Calculated properties

C32H28Cu2N4O12 in P-1
functional: r²SCAN+rVV10 shifted to the HSE06 gap
absorption threshold for vertical transitions at α = 1 μm⁻¹: 4.03 eV
calculated absorption onset relative to the band gap: 0.03 eV
absorption threshold for vertical transitions at α = 10 μm⁻¹: 5.76 eV
α at 589 nm (direct transitions only): 0.00 per μm
ideal solar conversion efficiency of a 0.5 micron thick PV cell without phonon-assisted absorption: 0.0 %

Ba2AcPuO6 in P2_1/c, #14
functional: r²SCAN shifted to the HSE06 gap
absorption threshold for vertical transitions at α = 1 μm⁻¹: 4.06 eV
calculated absorption onset relative to the band gap: 0.79 eV
absorption threshold for vertical transitions at α = 10 μm⁻¹: 5.02 eV
α at 589 nm (direct transitions only): 0.00 per μm
ideal solar conversion efficiency of a 0.5 micron thick PV cell without phonon-assisted absorption: 0.3 %

Zn2MnBr6 in Ibam
functional: r²SCAN+U+rVV10 shifted to the HSE06 gap
absorption threshold for vertical transitions at α = 1 μm⁻¹: 4.66 eV
calculated absorption onset relative to the band gap: 0.07 eV
absorption threshold for vertical transitions at α = 10 μm⁻¹: 5.20 eV
α at 589 nm (direct transitions only): 0.00 per μm
ideal solar conversion efficiency of a 0.5 micron thick PV cell without phonon-assisted absorption: 0.0 %

AgBiF4 in I4_1/amd, #141
functional: r²SCAN shifted to the HSE06 gap
absorption threshold for vertical transitions at α = 1 μm⁻¹: 4.89 eV
calculated absorption onset relative to the band gap: 0.11 eV
absorption threshold for vertical transitions at α = 10 μm⁻¹: 5.32 eV
α at 589 nm (direct transitions only): 0.00 per μm
ideal solar conversion efficiency of a 0.5 micron thick PV cell without phonon-assisted absorption: 0.0 %

C28H29NO5 in P1, #1
functional: r²SCAN+rVV10 shifted to the HSE06 gap
absorption threshold for vertical transitions at α = 1 μm⁻¹: 4.35 eV
calculated absorption onset relative to the band gap: 0.07 eV
absorption threshold for vertical transitions at α = 10 μm⁻¹: 4.35 eV
α at 589 nm (direct transitions only): 0.00 per μm
ideal solar conversion efficiency of a 0.5 micron thick PV cell without phonon-assisted absorption: 0.0 %

Al2Si4O10(O2) in P-1
functional: r²SCAN+rVV10 shifted to the HSE06 gap
absorption threshold for vertical transitions at α = 1 μm⁻¹: 6.98 eV
calculated absorption onset relative to the band gap: 1.27 eV
absorption threshold for vertical transitions at α = 10 μm⁻¹: 9.49 eV
α at 589 nm (direct transitions only): 0.00 per μm
ideal solar conversion efficiency of a 0.5 micron thick PV cell without phonon-assisted absorption: 0.0 %

C18H30N12NiO8S6 in P-1, #2
functional: r²SCAN+rVV10 shifted to the HSE06 gap
absorption threshold for vertical transitions at α = 1 μm⁻¹: 3.47 eV
calculated absorption onset relative to the band gap: 0.01 eV
absorption threshold for vertical transitions at α = 10 μm⁻¹: 4.17 eV
α at 589 nm (direct transitions only): 0.00 per μm
ideal solar conversion efficiency of a 0.5 micron thick PV cell without phonon-assisted absorption: 0.7 %

LaH2I in R-3m, #166
functional: r²SCAN+rVV10 shifted to the HSE06 gap
absorption threshold for vertical transitions at α = 1 μm⁻¹: 3.42 eV
calculated absorption onset relative to the band gap: 0.41 eV
absorption threshold for vertical transitions at α = 10 μm⁻¹: 3.55 eV
α at 589 nm (direct transitions only): 0.00 per μm
ideal solar conversion efficiency of a 0.5 micron thick PV cell without phonon-assisted absorption: 1.3 %